Computed values

Crystal	Symmetry	System	Theory	Remark	Result
InAl3As4	P-43m	Ta on Al's site, an ordered alloy	DD-RSH-CAM	spin-orbit coupling matters here, and is left out; less sure for a partly filled d or f shell	(+/2+) CTL above the VBM 0.38 eV; (+/2+) CTL below the CBM 1.87 eV; (0/+) CTL above the VBM 1.04 eV; (0/+) CTL below the CBM 1.22 eV
PZT 50/50	R3m	manganese atom occupying a zirconium lattice site	DD-RSH-CAM	less sure for a partly filled d or f shell; the carriers may be the host's own; a charge may not be stable; this method missed its lab check	(3-/2-) CTL above the VBM 3.27 eV; (3-/2-) CTL below the CBM 1.15 eV
alpha-quartz silica	-	sulfur atom occupying an oxygen lattice site complexed with a zirconium atom occupying a silicon lattice site, total magnetic moment 0 μB for q = +2 and 1 μB for q = +1, metastable configuration at q = +1	HISS	it has rearranged away from the named sites; this method missed its lab check	(+/2+) CTL above the VBM 2.19 eV; (+/2+) CTL below the CBM 6.79 eV
Al4Sb3As	P-43m	tin atom occupying an antimony lattice site, atomically ordered alloy	r²SCAN+rVV10 with HSE06 band edges	spin-orbit coupling matters here, and is left out; not converged with the cell's size; this method missed its lab check	(-/0) CTL above the VBM 0.49 eV; (-/0) CTL below the CBM 0.93 eV
luzonite-type AlGa3As4	-	interstitial oxygen atom, atomically ordered alloy	r²SCAN with HSE06 band edges	a lower state may be missing	(2-/0) CTL above the VBM 1.35 eV; (2-/0) CTL below the CBM 0.32 eV
alpha-quartz GeO2	P3121	interstitial Au	G0W0@r²SCAN + r²SCAN relaxation energies	a lower state may be missing; spin-orbit coupling matters here, and is left out; less sure for a partly filled d or f shell; the host's gap may be too narrow; not converged with the cell's size; not checked against measurements	(-/+) CTL above the VBM 5.24 eV
beta-Si3N4	P63/m	Ge on Si's site next to P on Si's site, net spin 0 μB at charge -1 and 1 μB at charge -2, in a metastable form at charge -2	DFT (r2SCAN)	it has rearranged away from the named sites; one charge is never the lowest (negative U); this method missed its lab check	(2-/-) CTL above the VBM 4.69 eV; (2-/-) CTL below the CBM 0.30 eV
gallium nitride	-	boron atom occupying a gallium lattice site complexed with a manganese atom occupying a gallium lattice site, lowest-energy configuration for each charge state	hybrid DFT (HSE06)	not checked against measurements	(-/0) CTL above the VBM 1.69 eV; pressure dependence of the (0/-1) level above EV, d(ET − EV)/dP 20 meV/GPa; pressure dependence of the (0/-1) level depth below EC, d(EC − ET)/dP 18 meV/GPa
HZO	Pc	magnesium atom occupying a hafnium lattice site complexed with an interstitial hydrogen atom, total magnetic moment 1 μB for q = -2 and 0 μB for q = -3	hybrid DFT (HSE06)	one charge is never the lowest (negative U); the pair isn't bound at some charges	(3-/2-) CTL above the VBM 3.29 eV; (3-/2-) CTL below the CBM 2.33 eV
α-tellurium dioxide	P4_12_12	interstitial gold atom	r²SCAN with HSE06 band edges	a lower state may be missing; spin-orbit coupling matters here, and is left out; less sure for a partly filled d or f shell; the carriers may be the host's own; the host's gap may be too narrow	(-/+) CTL above the VBM 2.50 eV; (-/+) CTL below the CBM 1.67 eV
Ge4Se3S	P-1	gold atom occupying a germanium lattice site, ordered alloy, host site 2i (neighbors: 1 × S, 2 × Se, ⟨d⟩ = 2.53 Å)	r²SCAN+rVV10 with HSE06 band edges	spin-orbit coupling matters here, and is left out; less sure for a partly filled d or f shell; this method missed its lab check	(-/0) CTL above the VBM 0.10 eV; (-/0) CTL below the CBM 1.35 eV; (3-/-) CTL above the VBM 1.10 eV; (3-/-) CTL below the CBM 0.36 eV
silicon	-	gallium at a substitutional site complexed with tin at a substitutional site, lowest-energy configuration for each charge state	hybrid DFT (HSE06)	the pair may not be bound	(-/0) CTL above the VBM 0.22 eV; pressure dependence of the (0/-1) level above EV, d(ET − EV)/dP -2 meV/GPa; pressure dependence of the (0/-1) level depth below EC, d(EC − ET)/dP -15 meV/GPa